First-principles data

crystal  system  theory  remark  result
a 5-atom Cu cluster on TiN(111), with a full layer of F in the places of the next N  lowest flat-lying form  r2SCAN+rVV10  an idealized termination; the flat form isn't level  minimum intra-cluster Cu-Cu bond length 2.30 Å; minimum distance to surface F atoms 2.16 Å; cluster net charge from Bader analysis 0.42 e; total Hirshfeld spin moment of the cluster 0.6 μ_B; adhesion energy of the cluster to the support, without cluster relaxation energy (positive = attractive) 0.87 eV
Cu ad-cluster of 2 atoms on Ru(0001)  most favorable lying-down configuration  r2SCAN+rVV10  -  minimum intra-cluster Cu-Cu bond length 2.51 Å; minimum distance to surface Ru atoms 2.47 Å; cluster net charge from Bader analysis 0.09 e; total Hirshfeld spin moment of the cluster 0.0 μ_B; adhesion energy of the cluster to the support, without cluster relaxation energy (positive = attractive) 5.56 eV
cluster of 6 copper atoms on the (101) face of α-cristobalite SiO2 bearing 4.9 silicon-bound CH3 groups per square nanometer  lowest-energy 3D or upright configuration  r2SCAN+rVV10  -  minimum intra-cluster Cu-Cu bond length 2.27 Å; minimum distance to surface H atoms 1.86 Å; cluster net charge from Bader analysis 0.02 e; total Hirshfeld spin moment of the cluster 0.0 μ_B; adhesion energy of the cluster to the support, without cluster relaxation energy (positive = attractive) 1.41 eV
supported Cu_5 cluster on bare NiAl(110)  lowest-energy 3D or upright configuration  r2SCAN+rVV10  -  minimum intra-cluster Cu-Cu bond length 2.32 Å; minimum distance to surface Al atoms 2.34 Å; cluster net charge from Bader analysis -1.37 e; total Hirshfeld spin moment of the cluster 0.0 μ_B; adhesion energy of the cluster to the support, without cluster relaxation energy (positive = attractive) 8.88 eV